{"formula": "anhydrite III (calcium sulfate)", "sg": "P6_422, #181", "case": "Mg at the Ca position, 1 in 6", "xc": "r2SCAN", "ΔE_sub [eV]": 2.4}
{"formula": "triclinic Mo4S2Se3Te3", "sg": "P1, #1", "case": "I at the Te position (site 2 of 3), 1 in 6", "xc": "r²SCAN+D3(BJ)", "ΔE_sub [eV]": 0.8}
{"formula": "tetragonal YZnIn2", "sg": "P4/mmm, #123", "case": "Sc at the Y position, 1 in 8", "xc": "r2SCAN", "ΔE_sub [eV]": 0.4}
{"formula": "MoSi2-type Ti2Pd", "case": "Zr at the Ti position, 1 in 18", "xc": "r2SCAN", "ΔE_sub [eV]": 0.2}
{"formula": "tetragonal CaPd6Bi", "sg": "P4/mmm, #123", "case": "Sr at the Ca position, 1 in 4", "xc": "HSE06", "ΔE_sub [eV]": 0.6}
{"formula": "orthorhombic ScHfPd4Si2", "sg": "Amm2, #38", "case": "As at the Si position (next to 6 Pd and 3 Sc), 1 in 8", "xc": "SOGGA", "ΔE_sub [eV]": 0.4}
{"formula": "beta-MoGe2", "sg": "I4/mmm", "case": "Hf substituting for Mo, 1 in 16", "xc": "SOGGA", "remark": "doubtful: it includes the strain energy of another functional's geometry", "ΔE_sub [eV]": -0.1}
{"formula": "cubic Ba2TaRuO6", "sg": "Fm-3m, #225", "case": "Nb at the Ta position, 1 in 4", "xc": "PBEsol", "ΔE_sub [eV]": 0.4}
{"formula": "MgCu2SnTe4", "sg": "I-42m", "case": "Bi substituting for Sn, 1 in 4", "xc": "PBEsol", "ΔE_sub [eV]": 0.7}
{"formula": "In4Ga3As3Sb4", "sg": "P1", "case": "Zn substituting for In (site 1 of 4), 1 in 8", "xc": "PET-OMAD-S (machine-learned potential)", "ΔE_sub [eV]": 0.2}
{"formula": "trigonal InSiTe3", "sg": "P-31m, #162", "case": "Sn at the In position, 1 in 6", "xc": "optB88-vdW", "remark": "doubtful: it includes the strain energy of another functional's geometry", "ΔE_sub [eV]": 0.3}
{"formula": "orthorhombic In4GaAlAs6", "sg": "C222, #21", "case": "Sn at the In position (site 1 of 2), 1 in 8", "xc": "MACE-MPA-0+D3(BJ) (machine-learned potential)", "ΔE_sub [eV]": 0.6}
{"formula": "orthorhombic MgZnSiO4", "sg": "Pmc2_1, #26", "case": "Cu at the Mg position, 1 in 4", "xc": "r2SCAN", "ΔE_sub [eV]": 4.9}
{"formula": "La2FeSnO6", "sg": "R-3", "case": "Zr substituting for La, 1 in 6", "xc": "PBEsol", "remark": "not the ground state; doubtful: the cell isn't fully relaxed", "ΔE_sub [eV]": 0.7}
{"formula": "hexagonal Zr5Pb3Te", "sg": "P6_3/mcm, #193", "case": "Ti at the Zr position (8-fold site), 1 in 20", "xc": "PBEsol", "ΔE_sub [eV]": 0.7}
{"formula": "trigonal MgScPt", "sg": "P31m, #157", "case": "Au at the Pt position (next to 6 Mg and 3 Sc), 1 in 18", "xc": "PBEsol", "ΔE_sub [eV]": 0.8}